| Compound | Symmetry | Case | Method | Remark | Result |
|---|---|---|---|---|---|
| beta-trisilicon tetranitride | - | nitrogen vacancy next to hydrogen at an interstitial site, at the N site with 3 Si neighbors (average distance 1.74 Å), spin moment 1 μB in the -1 charge state and 0 μB in the -2 charge state, with the -1 charge state in a metastable structure | hybrid DFT (HSE06) | one charge is never the lowest (negative U); such barriers missed their lab check, and real ones can be far lower | classical barrier for electron capture at charge state -1 (configuration-coordinate diagram) 0.49 eV; Marcus electron-capture barrier, q = -1 0.52 eV; Marcus barrier for hole capture in charge state -2 1.33 eV |
| amorphous indium zinc oxide with an atomic In:Zn ratio of 5:1 | - | In atom (with a share of the trapped electrons; neighbours O at 2.06, 2.15, 2.18 and 2.27 Å; nearest metal In at 2.82 Å; 2.25 Å from the defect) at an O vacancy holding one H (charge -1; as H on metal; the missing O was bonded to 3 In; nearest metals In at 1.7 Å, In at 2.0 Å, In at 2.3 Å, In at 2.9 Å and Zn at 3.4 Å) | DFT (r2SCAN) | a learned potential made the glass; the structure isn't a minimum in HSE06; it may ionize in a larger cell; metals trap two of the electrons, and in HSE06 such forms are almost never as stable as charge +1 | sphere-projected s population difference for the same atom (defective minus defect-free) 0.08 |
| acid (H3O⁺) hydrolysis of the Ge–O bond of the Ge silicate cluster model GeF3–OSi(OH)3 in water | - | 3 additional explicit water molecules, 1 M etchant, associative mechanism | ωB97M-V/C-PCM//B3LYP-D4 | this method missed its lab check | ΔG‡(25 °C, largest rise from reactants or any earlier minimum) 51.1 kJ/mol; common logarithm of the transition-state theory (TST) rate per bond per second in 1 molar etchant at 25 °C 3.8 |
| bare Pt(111) substrate | - | ordered monolayer of the phosphonic acid C6H7O3P (R-PO(OH)2 → RPO3H* + ½ H2, R = phenyl) | optB88-vdW on rev-vdW-DF2 geometries | this kind of calculation missed its lab check; at one density or more, includes a rearrangement of the surface | coverage Γ of lowest E per molecule (tested at 3.75, 4.28 and 5) 5.00 molecules/nm² |
| bilayer of PtSSe (S-Pt-Se from the bottom) sliding from AbC AcB to AbC BaC stacking | - | anion positions in capital letters, lowest atomic plane first | DFT (LDA) | not checked against measurements; the LDA lacks long-range dispersion | E_bind in the AbC BaC configuration 16.90 meV/Å² |
| aqueous [NiCl4(H2O)2]⁻/[NiCl4(H2O)2]²⁻ couple | - | - | ωB97M-V/SMD//B3LYP-D4 with 12 explicit outer waters | the method's mean absolute error on like measurements is 0.19 V; a species may have a lower form | E⁰ vs. standard hydrogen electrode 2.40 V |
| platinum dialuminide (PtAl2) | Fm-3m | fluorite structure, equibiaxial tensile strain in the (100) plane, relaxed along the plane normal | DFT (r2SCAN) | - | mean in-plane Cauchy stress at a biaxial strain of 0.8% 1.30 GPa; mean in-plane Cauchy stress at a biaxial strain of 2% 3.30 GPa; mean in-plane Cauchy stress at a biaxial strain of 4% 6.80 GPa; mean in-plane Cauchy stress at a biaxial strain of 6% 10.3 GPa; mean in-plane Cauchy stress at a biaxial strain of 8% 13.4 GPa; mean in-plane Cauchy stress at a biaxial strain of 10% 16.2 GPa |
| near-interface V_Ga at HfO2/GaN(0001) | - | GaN side of interface 2, the N-face (000-1) of GaN facing HfO2, 1.6 Å in, 4 N neighbours | TASK | one site in one model; the defect moves or rebonds away from this site; includes a wider rearrangement of the stack; not converged with the cell's size; the same calculation in HSE06 missed its lab check | U_eff (q = +3) 0.50 eV |
| non-crystalline Ga2O3 | - | Ga atom (bonded to 4 O; 2.96 Å from the defect) at an O vacancy (charge +2; the missing O was bonded to 3 Ga; nearest metals Ga at 1.9 Å, Ga at 2.2 Å, Ga at 2.9 Å, Ga at 3.0 Å and Ga at 3.2 Å) | DFT (r2SCAN) | not checked against measurements; a learned potential made the glass; includes a lasting rearrangement of the glass; without the cell's charged background, about 0.2 eV higher per unit of positive charge; with the core hole its sign may differ | Ga 1s BE shift (initial state only) vs. mean Ga BE of the defect-free film 0.28 eV; Ga 1s BE shift (initial state only, same atom, defective minus pristine) 0.12 eV |
| bare cubic TaN(100) | - | recoil ejection of N from the surface, single trajectory, 11.22 eV given to the N on top of the slab (5 N-Ta bonds to the surface), directed 50° off the outward normal along a random unobstructed azimuth, 0.77 nm² lateral cell, 0 K | r2SCAN molecular dynamics | - | upward displacement of the N atom at 6.67 fs 0.53 Å; upward displacement of the N atom at 13.05 fs 1.05 Å; upward displacement of the N atom at 19.12 fs 1.51 Å; upward displacement of the N atom at 28.3 fs 2.05 Å; upward displacement of the N atom at 39.39 fs 2.50 Å; upward displacement of the N atom at 55.92 fs 3.03 Å |
| Si2H6 on fluorinated TiO2(101) (anatase) carrying 5.2 terminal F and 5.2 bridging F per square nanometre | - | intact molecule, surface coverage 0.86 nm^-2 | HSE06-D3//r2SCAN+rVV10 | not checked against measurements; at best metastable, as a reacted form is lower in r2SCAN+rVV10 | E_ads (negative for stable adsorption) -0.41 eV |
| amorphous indium zinc oxide with an atomic In:Zn ratio of 1:2 | - | O atom (bonded to 2 In and 2 Zn; 3.51 Å from the defect) at an O vacancy holding one H (charge -1; as H on metal; the missing O was bonded to 5 Zn; nearest metals Zn at 1.8 Å, Zn at 1.9 Å, Zn at 2.1 Å, Zn at 2.2 Å and Zn at 2.3 Å) | LAK on r2SCAN geometries | such values missed their lab check; a learned potential made the glass; it may ionize in a larger cell; metals trap two of the electrons, and in HSE06 such forms are almost never as stable as charge +1 | electric quadrupole coupling constant C_Q of the O-17 nucleus -3.28 MHz |
| Ge(110), with one H on each top Ge atom | - | etch step (*Ge)(*GeH)2GeH + Br2(g) → (*Ge)(*GeH)GeHBr + *GeHBr (Br2 breaking the Ge-Ge chain bond), 1.36 nm² cell | HSE06-D3(BJ)//r2SCAN+rVV10 | not checked against measurements | E(product) − E(separated reactants) -1.28 eV; reaction energy at the most favourable site found (product relative to separated reactants) -1.68 eV |
| elementary step AlClI2* + * → AlI2* + Cl* on NiAl(100) with Al termination | - | - | harmonic transition-state theory on r2SCAN+rVV10//rev-vdW-DF2 | the same calculation in rev-vdW-DF2 missed its lab check on barriers; an adsorbate has partly split | log10(k_rev/s⁻¹) at 300 °C, per site at unit coverages 7.9 |
| amorphous oxide with a metal composition of In:Ga:Zn = 2:3:1 | - | Zn atom (bonded to 5 O; 3.74 Å from the defect) at interstitial H (charge -1; as H on metal; nearest metals Ga at 1.5 Å, Ga at 2.5 Å, Ga at 2.7 Å, In at 2.9 Å and In at 3.2 Å) | DFT (r2SCAN) | such values missed their lab check; a learned potential made the glass; usually not the lowest form at this charge | C_Q (e²qQ/h) of ⁶⁷Zn 23.1 MHz; electric field gradient asymmetry parameter 0.62 |
| adsorbate-free Rh(111) | - | surface Rh atom (bonded to 9 Rh, and to Ga of the adsorbate; level with the adsorbate-free surface's top heavy atom) beside intact adsorbed GaCl3, adsorbed at a surface density of 1.01 × 10¹⁴ per cm² | PBEsol ΔSCF on r2SCAN+rVV10 geometries | its lab check passed, but had no case like this; at best metastable, as a reacted form is lower | Rh 3d5/2 binding energy (referenced to the Fermi level, calibrated to one measured line) 306.94 eV; binding energy offset of the rhodium 3d5/2 photoemission peak from the substrate's own peak -0.28 eV |
| ZB gallium monoarsenide | - | gallium antisite on the arsenic site next to a gallium antisite on the arsenic site, charge +1, spin 1/2, about Cs symmetry, nucleus: Ga with 2 As at 2.42 Å and 2 Ga at 2.43 to 2.63 Å, 2.63 Å from the atom with the most spin | DD-PBE0 on HSE06 geometries | the ground state is unsure | local spin population from Voronoi analysis 0.003 electrons |
| amorphous oxide with a metal composition of In:Ga:Zn = 1:4:1 | - | In atom (bonded to 5 O; 2.82 Å from the defect) at interstitial H (charge -1; as a hydroxyl; nearest metals Ga at 2.4 Å, Zn at 2.5 Å, Ga at 2.8 Å, In at 2.8 Å and Zn at 3.0 Å) | DFT (r2SCAN) | not checked against measurements; a learned potential made the glass; metals trap two of the electrons, and in HSE06 such forms are almost never as stable as charge +1; without the cell's charged background, about 0.2 eV higher per unit of positive charge; with the core hole its sign may differ | In 1s BE shift (initial state only) vs. mean In BE of the defect-free film -0.21 eV; In 1s BE shift (initial state only, same atom, defective minus pristine) 0.23 eV |
| gas-phase protolysis Pt(MeCp)(CH3)3 + PH3 → Pt(MeCp)(CH3)2(PH2) + CH4 | - | - | PBE0-D3(BJ)//ωB97X-D3(BJ) | the same calculation in ωB97M-V missed its lab check on activation energies | ΔH‡(298 K) relative to separated reactants on the singlet surface 137.7 kJ/mol |
| R3m InGaZnO4 with Sn substituted for 4% of the Zn atoms (4.9×10²⁰ cm⁻³) | - | host crystal with unmixed Ga and Zn layers at its undoped r2SCAN lattice constants, regularly spaced neutral dopants, without spin-orbit effects | LAK on r2SCAN geometries | the same calculation in HSE06 missed its lab check | E_F − E_V 2.950 eV; increase in the optical gap ΔE_g,opt 0.983 eV |
| α-cristobalite SiO2(101) slab bearing 4.9 single silanols (≡Si-OH) per square nanometer of surface | - | band of the symmetric C-H stretch of CH3 bonded to Si (3 modes per cell) at the reacting site before the step O-SiMe3* + MgCp2 → O-Mg(C5H5)* + Si(C5H5)Me3 (earlier: SiMe3(NMe2) binds at O-H and loses NMe2 as HNMe2), 1.6 nm² surface cell | DFT (PBEsol) | - | average length of the stretching bonds 1.104 Å |
| Hf on Al's site near the interface of amorphous HfO2 on amorphous Al2O3 | - | 2.1 Å into the amorphous Al2O3 from interface 1, at a site bonded to 5 O | hybrid DFT (HSE06) | one site in one model; shallow levels aren't counted | stable charge state at the VBM of amorphous HfO2 1 e; equilibrium defect charge in the n-type limit, E_F = E_C of amorphous HfO2 0.00 e |
| 3C-carborundum | - | titanium at an interstitial site, net charge +4 e | PBEsol (partly with r2SCAN force constants) + T-matrix | not checked against measurements; the defect's scattering is probably a little low; a charged defect's resonance can depend on the cell's size; from a small supercell, whose images affect the defect strongly | lowest resonant phonon-scattering frequency, sharp or broad, from the scattering phase shifts 7.5 THz |
| polar orthorhombic hafnium(IV) oxide | Pca2_1 | fluorine-on-oxygen substitution next to a nitrogen-on-oxygen substitution, defect charge +1, S = 1/2, O positions (3 × Hf, d_avg = 2.10 Å) and (3 × Hf, d_avg = 2.10 Å), ~C1 point symmetry | DD-PBE0 on HSE06 geometries | the electron may be partly the host's own | total fluorine spin population 0.00 electrons; total hafnium spin population -0.01 electrons; total nitrogen spin population 0.84 electrons; total oxygen spin population 0.18 electrons |
| Ir(100) + 20.4 O/nm² (adsorbed on the bare surface) | - | 1.18 nm² supercell | r2SCAN+rVV10 | a rebuilt layer, which a real surface needn't reach; r2SCAN+rVV10's magnetism here may be an artefact; this coverage is unstable against its neighbours, or a lower structure was missed | mean net atomic charge (Bader) of added O with 2 Ir neighbours -0.76 e; r(O-Ir), average bond length for added O atoms bonded to 2 Ir 1.909 Å |
| C on O's site near the interface of amorphous SiO2 on β-Ga2O3(-201) | - | at a depth of 3.2 Å inside the β-Ga2O3, measured from interface 1 | TASK | one site in one model; a metastable level in HSE06; the same calculation in HSE06 missed its lab check | (+1/0) defect level above E_V of β-Ga2O3 1.80 eV; (0/-1) defect level above E_V of β-Ga2O3 1.70 eV; (-1/-2) defect level above E_V of β-Ga2O3 1.63 eV |
| Ir(111)/Pca2_1-Hf0.5Zr0.5O2(111)/Ir(111) junction in short circuit | - | 6 cation planes thick, ordered alloy, fcc Ir strained to fit the film, abrupt single-domain model, polarization counted from cubic fluorite, with 1/2 O removed and 1/2 N added for each outermost cation at its top interface, polarized toward the top interface | HSE06 band edges on the r2SCAN+rVV10 line-up | this method missed its lab check | electron Schottky barrier height with polarization pointing away from the interface 2.52 eV; E_C − E_F at the interface that the polarisation points towards 2.16 eV; hole Schottky barrier height with polarization pointing away from the interface 3.22 eV; hole barrier height for polarization directed toward the interface 3.58 eV |
| iodine-doped cubic ZnS (space group F-43m), 6.25% S-site substitution, 1.6×10²¹ cm⁻³ | - | neutral dopants arranged periodically, fixed undoped r2SCAN cell, without spin-orbit interaction | LAK on r2SCAN geometries | not checked against measurements | M_rms·V_cell for dopant scattering of electrons (q = 1.17 Å⁻¹, states 1.21 eV from E_c) 41 eV Å³ |
| amorphous oxide with a metal composition of In:Ga:Zn = 2:1:1 | - | O atom (bonded to 1 In, 1 Ga and 1 Zn; 3.97 Å from the defect) at interstitial H (charge +1; as a hydroxyl; nearest metals Zn at 2.5 Å, In at 2.5 Å, Ga at 2.7 Å, In at 2.7 Å and In at 2.9 Å) | DFT (r2SCAN) | not checked against measurements; a learned potential made the glass; includes a lasting rearrangement of the glass; without the cell's charged background, about 0.2 eV higher per unit of positive charge; with the core hole its sign may differ | O 1s BE shift (initial state only) vs. mean O BE of the defect-free film -0.12 eV; O 1s BE shift (initial state only, same atom, defective minus pristine) 0.00 eV |
| the reaction Hf(NH2)CpCl3* → Hf(NH2)CpCl2* + Cl* on Hf/N-terminated HfN(100) | - | - | optB88-vdW//rev-vdW-DF2 | the same calculation in rev-vdW-DF2 missed its lab check | energy barrier for the surface reaction from the adsorbed initial state 0.45 eV |
| a shorted capacitor of wurtzite Al0.86Sc0.14N (0001) between Ta(111) electrodes | - | 8 cation planes thick, ordered alloy with zigzag chains of the rarer cation, bcc Ta strained to fit the film, abrupt single-domain model, at the interface that the polarization points away from | r2SCAN+rVV10 | not checked against measurements; an electrode reconstructed | areal density of contacts between nitrogen in the film and tantalum in the electrode 9.9 per nm²; minimum distance between N in the film and Ta in the electrode 2.02 Å; interatomic distance averaged over N(film)···Ta(electrode) contacts 2.08 Å; areal density of contacts between aluminum in the film and tantalum in the electrode 19.7 per nm²; minimum distance between Al in the film and Ta in the electrode 2.92 Å; interatomic distance averaged over Al(film)···Ta(electrode) contacts 3.16 Å |
| diamond cubic elemental silicon | - | substitutional sulfur next to nitrogen at an interstitial site, lowest formation energy configuration for each q | DD-r2SCAN | - | relaxation volume ΔV_rel of the 0 charge state 9.8 Å³; minimum dE_f/dε over defect orientations for biaxial tensile strain in the (001) plane, charge state 0 -118 meV/%; largest (most positive or least negative) strain derivative of the formation energy among defect orientations, (001) biaxial tension, q = 0 8 meV/%; lowest slope of formation energy vs. tensile strain among defect orientations, uniaxial stress along [110], charge 0 -112 meV/%; maximum ∂E_form/∂ε over orientations, uniaxial tension along [110] with lateral relaxation, charge state 0 16 meV/% |